DFT results

Compound, Space group, System, Method, Remark, Result
Al2BiSbO8, Cmmm, -, GGA-PBEsol, without LO-TO splitting, highest Γ-point phonon frequency 756 1/cm
HgInPSe, "R3m, #160", -, r²SCAN, doubtful: the gap is so narrow that the bands may be inverted, me* 0.03 mₑ
MgCdZn6S8, P-42m, "neutral Zn vacancy (site 3 of 3), 32-atom cell, from the pure elements", SevenNet-0 (machine-learned potential), -, formation energy 3.3 eV
SrCaRuCuO6, R3, -, SevenNet-l3i5 (machine-learned potential), -, cell volume per atom 12 Å^3/atom
MgSiO3 post-perovskite, Cmcm, "Se substituting for Si, 16.7% Se", HSE, -, a-axis lattice constant 2.740 angstrom; unit cell dimension b 9.186 angstrom; lattice constant c 6.774 angstrom; mean dopant–neighbour distance over the 6 closest atoms 1.992 angstrom; ΔV_atom/V_atom 5.398 %
Sc3CrS6, R-3, "Br substituting for S, 16.7% Br", HSEsol, doubtful, theoretical largest eigenvalue gap in the neighborhood of the Fermi level 1.706 eV
BaSrO2, P-6m2, "(11-20) surface, 5.5 Å film", MACE-MPA-0 (machine-learned potential), -, surface energy 0.8 J/m²
MgScHf, -, "slab model of the (100) surface, ~8 Å thick, outermost Mg replaced by Ag", LDA, -, E_vac − EF 3.2 eV
In6AlP2As5, "Cm, #8", "neutral In-site vacancy (site 4 of 6), 42-atom simulation cell, with respect to the elemental phases", GGA-PBEsol, -, formation energy 3.8 eV
Sc2PbZrO6, "R3, #146", "neutral interstitial Pb, 30-atom simulation cell, with respect to the elemental phases", GGA-PBEsol, -, formation energy 5.8 eV
SrMg2Cu2Sn2, "R-3m, #166", "Ag dopant on a Mg site, 1 out of 8", SG4, -, "near-Fermi-level density of states (DOS, window half-width ≈ 0.4 eV) 0.244 states/eV per atom"
Li5CaZn5Sn, "Cm, #8", -, SG4, doubtful: the cell and its end members may not have kept one structure, formation energy referenced to the Immm phases of Ca6Zn5Sn and Li6Zn5Sn 40.55 meV per atom
InGa2PSb2, "Cm, #8", "(010) face, film thickness 4.2 Å", r²SCAN, -, EA 3.7 eV
Al5N3O3, "Pmm2, #25", "neutral interstitial O, cell size N_atoms = 44", HSE, -, theoretical largest eigenvalue gap in the neighborhood of the Fermi level 4.957 eV; theoretical energy separation between the highest filled and lowest empty states 4.957 eV
CsNaCd2Sb2, P-3m1, "(11-20) surface, 12.1 Å film", r²SCAN, -, EA 2.9 eV
InNiGe, F-43m, "neutral Ge-on-In antisite, 24-atom cell, from the pure elements", BEEF-vdW, doubtful: it includes the strain energy of another functional's geometry, formation energy -0.3 eV